Simulation summary

Crystal & Symmetry & Case & lab value & Functional & Remark & Result \\
\hline
MoNiB2 & #11 & (010)-oriented surface, 6.0 Å film & - & r2SCAN+rVV10 & - & electronic DOS in a window of about ±0.2 eV centered on the Fermi energy 0.454 states/eV per atom \\
Mg3Pd2Ag3 & #189 & - & - & DFT (PBEsol) & - & volume 16.8 Å³ per atom \\
ordered Hg0.5Zn0.5O & #166 & (11-20)-oriented surface, 9.6 Å film & - & SCAN+rVV10 & doubtful: it includes the strain energy of another functional's geometry & surface energy per unit area 0.70 J/m^2 \\
In3GaAl2As2P4 & #8 & - & - & DFT (PBEsol) & - & volume 23.6 Å³ per atom \\
B-ditantalum pentoxide & - & (001)-oriented surface, 5.4 Å film & Ta2O5 (phase not stated): electron affinity = 3.3 eV & HSE06 hybrid DFT & - & electron affinity (EA) 4.52 eV \\
MnP-type ZrTe & Pnma & - & - & r2SCAN meta-GGA & - & Debye temperature Θ_D from the average sound velocity 293.9 K \\
Ti3S4Te2 & C2/m & - & - & r2SCAN+D3(BJ) & - & volume 22.9 Å³ per atom \\
Co2Pt2Ni3 & #166 & - & - & SevenNet-0 (machine-learned potential) & - & K_0 236 GPa \\